Simulation summary

HISS run on O vacancy with added N near the interface of SiO2 on Si3N4, 0.2 Å deep in a-Si3N4, measured from interface 1 (remark: one site in one model; one charge is only metastable; the glass itself may hold the carrier; the same calculation in HSE06 missed its lab check) finished: (+1/0) charge transition level above the VBM of amorphous Si3N4 = -0.04 eV